Formula, Space group, Functional, Remark, Energy of mixing from K2NaLiTe2 and Rb2NaLiTe2 in the P-4m2 structure [meV/atom]
RbKNaLiTe2, Pmm2, WC, doubtful: it includes the strain energy of another functional's geometry, 2.666
Rb₃KNa₂Li₂Te₄, No. 42, r2SCAN, -, 1.916